Q: What does r²SCAN give for the (10-10) surface of Ca3Mg3In2 (P-62m) (13.9 Å film)?
A: The vacuum work function is 3.2 eV.

Q: What does r2SCAN+rVV10 give for Rh substituting for Os (Rh_Os) (site 2 of 2) in osmium disilicide (Cmce) (1 out of 8) (remark: doubtful: it includes the strain energy of another functional's geometry)?
A: The ΔE_sub is 0.6 eV.

Q: What does r2SCAN+rVV10 give for Ru substituting for W (Ru_W) (4-fold site) in lanthanum(III) tungstate (C2/c) (1 out of 6)?
A: The total spin moment m_s of the cell is 2 μB and the maximum atom-resolved spin moment is 0.899 μB.

Q: What does r2SCAN+rVV10 give for a (11-20)-oriented CuNiSn2 surface (P-3m1) (8.0 Å thin film)?
A: The calculated bandgap energy is 0.0 eV.

Task: estimate the LDA result for Cd substituting for Bi (Cd_Bi) (site 1 of 3) in Bi3InSe6 (P2_1/m) (x_Cd = 16.7%) (remark: doubtful).
Answer: total spin moment m_s of the cell 0.228 μB and maximum atom-resolved spin moment 0.071 μB

Task: estimate the SOGGA result for a neutral vacancy on the As sublattice (V_As) (site 2 of 4) in As7GaIn6 (I-4m2) (28-atom supercell).
Answer: calculated electronic gap between occupied and empty levels 0.000 eV

Task: estimate the HSE06 result for Ni substituting for Mn (Ni_Mn) in MnNaO6Si2 (C2/c) (1 out of 4).
Answer: calculated largest gap near E_F 2.519 eV, calculated electronic gap between occupied and empty levels 2.519 eV, total spin moment m_s of the cell 13 μB and maximum atom-resolved spin moment 3.470 μB

Task: estimate the OFR2 result for Cr substituting for Fe (Cr_Fe) in filled skutterudite EuFe4P12 (1 out of 8) (remark: doubtful: it includes the strain energy of another functional's geometry).
Answer: ΔE_sub 0.9 eV

Q: What does r²SCAN give for a (110)-oriented FePd4Pt4 surface (I4/mmm) (17.4 Å thin film)?
A: The γ_surf is 1.8 J m-2.

Q: What does LDA give for a (10-10)-oriented B6Nb2Sc surface (P6/mmm) (13.9 Å thin film)?
A: The vacuum work function is 5.0 eV.

Q: What does HSE06 give for a (11-20)-oriented As2In5P3 surface (R-3m) (3.9 Å thin film) (remark: doubtful)?
A: The conduction band minimum below the vacuum level is 4.5 eV.

Q: What does HSE06 give for a neutral vacancy on the Ti sublattice (V_Ti) (8-fold site) in Mo2NiTi3 (P4/mmm) (24-atom cell, chemical potentials of the pure elements) (remark: doubtful: it includes the strain energy of another functional's geometry)?
A: The E_f is 4.1 eV.

Task: estimate the PBEsol result for a (110)-oriented Ag2LaY surface (Fm-3m) (13.0 Å thin film).
Answer: average DOS within approximately ±0.2 eV of the Fermi level 1.010 states/eV per atom

Task: estimate the PBEsol result for BaSr2Mg (P4mm).
Answer: average volume per atom 46 Å3/atom

Task: estimate the HSE06 result for the (11-20) surface of BaGeAs (P-6m2) (9.2 Å film).
Answer: average DOS within approximately ±0.2 eV of the Fermi level 0.313 states/eV per atom

Task: estimate the r²SCAN result for Ba4Bi2KO10Rb (C2/m).
Answer: ΔE_mix vs. Immm KBa2BiO5 and Immm RbBa2BiO5 -0.025 meV atom⁻¹